{"formula": "α-Al₂O₃", "sg": "R3̄c, #167", "case": "C_{Al} center, q = +2, S = 1/2, approximately C1 symmetry", "xc": "PBEsol on HSE06 geometries", "net spin magnetization summed over all Al sites [electrons]": -0.01, "net spin magnetization summed over all C sites [electrons]": 0.00, "net spin magnetization summed over all O sites [electrons]": 1.01}
{"formula": "wurtzite AlN", "sg": "P63mc", "case": "interstitial O, charge -1, spin 1/2, about Cs symmetry", "xc": "DD-PBE0 on HSE06 geometries", "remark": "this charge is never the stable one", "net spin magnetization summed over all Al sites [electrons]": 0.03, "net spin magnetization summed over all N sites [electrons]": 0.73, "net spin magnetization summed over all O sites [electrons]": 0.24}